We ran vdW-DF on the tetragonal Co2AgCu (100) surface (space group No. 139) (t_film = 7.1 Å) and found that its average DOS within approximately ±0.2 eV of the Fermi level is 1.244 states/eV per atom, its electron spin polarization in an energy window around E_F is -78.58 % and its maximum local spin moment is 1.852 Bohr magnetons.
When the (100) surface of Ni2ZrGe2 (space group I4/mmm) (5.7 Å film) is calculated with HSE12s, the average DOS within approximately ±0.2 eV of the Fermi level is 0.547 states/eV per atom.